Simulation summary

DFT-PBEsol run on OsGe (#198), ε_biax = +1.6% in the (111) plane, all other strains zero finished: E_strained − E_unstrained = 10.97 meV atom⁻¹, avg. in-plane stress (+ = tension) = 7.268 GPa
MACE-MPA-0+D3(BJ) (machine-learned potential) run on Al2PAs (#8), +1% [100] uniaxial strain finished: E_strained − E_unstrained = 0.893 meV atom⁻¹, uniaxial stress (tension positive) = 1.341 GPa
SevenNet-l3i5 (machine-learned potential) run on FeI2, sheet, +1% uniaxial strain along a shortest lattice vector finished: E_strained − E_unstrained = 0.355 meV atom⁻¹, in-plane uniaxial stress (+ tensile, − compressive) = -0.251 N/m
MACE-MPA-0 (machine-learned potential) run on CrMnB8 (C2/m), +2.4% uniaxial strain along [100] finished: E_strained − E_unstrained = 6.515 meV atom⁻¹, uniaxial stress (tension positive) = 11.57 GPa
PET-OMAD-S (machine-learned potential) run on GeSe, sheet, -1.5% biaxial strain in its plane finished: E_strained − E_unstrained = 3.917 meV atom⁻¹, average in-plane stress (tensile positive) = -1.087 N/m
rev-vdW-DF2 run on WMo3Te8 (#25), +0.5% [100] uniaxial strain finished: E_strained − E_unstrained = 0.210 meV atom⁻¹, uniaxial stress (tension positive) = 0.578 GPa
DFT-PBE run on SnGe2SiO8 (#47), biaxial ε∥ = -0.75%, (001) plane finished: E_strained − E_unstrained = 2.538 meV atom⁻¹, avg. in-plane stress (+ = tension) = -4.951 GPa
SevenNet-l3i5 (machine-learned potential) run on MgCdSn2O6 (R3), -1% biaxial strain in the (0001) plane finished: E_strained − E_unstrained = 2.401 meV atom⁻¹, avg. in-plane stress (+ = tension) = -3.104 GPa
DFT-r2SCAN run on PtPI, atomically thin sheet, biaxial in-plane strain ε = +1% finished: E_strained − E_unstrained = 2.013 meV atom⁻¹, average in-plane stress (tensile positive) = 0.873 N/m
PBE+D3(BJ) run on Cd2HgS2Se (#156), biaxial ε∥ = +0.8%, (0001) plane finished: E_strained − E_unstrained = 0.880 meV atom⁻¹, avg. in-plane stress (+ = tension) = 0.658 GPa
PET-OMat-S+D3(BJ) (machine-learned potential) run on Rb2SnO2 (P212121), -0.5% biaxial strain in the (001) plane finished: E_strained − E_unstrained = 0.218 meV atom⁻¹, avg. in-plane stress (+ = tension) = -0.298 GPa
PET-OMat-S+D3(BJ) (machine-learned potential) run on InP, biaxial ε∥ = +1%, (001) plane finished: E_strained − E_unstrained = 1.223 meV atom⁻¹, avg. in-plane stress (+ = tension) = 0.774 GPa